Calculated properties

| compound | symmetry | system | method | remark | result |
|---|---|---|---|---|---|
| 4H-SiC | - | C–vacancy defect pair (C$_\text{Si}$–V$_\text{Si}$), 4H polytype, charge -2, spin 1, on the hexagonal site of Si and the quasi-cubic site of Si, about C1 symmetry, nucleus: Si with 4 C at 1.87 to 1.91 Å, 1.89 Å from the atom with the most spin, mean of 2 alike | hybrid DFT (HSE06) | the isotropic part lacks core polarization | smallest-magnitude principal value of the ²⁹Si hyperfine tensor 17.8 MHz; ²⁹Si principal hyperfine coupling constant (intermediate in magnitude) 18.1 MHz; largest-magnitude principal value of the ²⁹Si hyperfine tensor 19.4 MHz |
| the reaction Ru(C2H5)Cp(CO)2* → RuCp(CO)2* + C2H5* on Ru(0001) precovered with 3.8 NH per nm² | - | 1.59 nm² cell | rev-vdW-DF2 | this method missed its lab check on clean surfaces' barriers | activation barrier relative to the adsorbed reactant 0.76 eV; saddle-point energy with respect to the gaseous reactant -1.57 eV; transition-state energy relative to that on the clean surface, both referenced to the gas phase 0.80 eV |
| epitaxial Co strained to the in-plane lattice of Pt(110) | - | - | r2SCAN+rVV10 | this method missed its lab check on wetting; the slab's magnetism may be an artefact | per-atom atomization energy of the first adsorbed monolayer, to free atoms and the bare substrate 5.34 eV; first-monolayer subsurface energy relative to the surface overlayer, per atom (negative if burial is favoured) 0.13 eV |
| HfAg | P4/nmm | r2SCAN structure | PBEsol + Boltzmann transport with a constant relaxation time | the same calculation in r2SCAN missed its lab check on Hall coefficients for a constant mean free path; a component's sign depends on the scattering that is assumed | ordinary low-field Hall coefficient R$_{H}$ for B ∥ a at 295 K (negative for electrons) 0.453 ×10⁻¹⁰ m³/C; low-field ordinary Hall coeff. (295 K, B ∥ c, n-type negative) 0.945 ×10⁻¹⁰ m³/C; orientationally averaged weak-field ordinary Hall coefficient at 295 K 0.617 ×10⁻¹⁰ m³/C |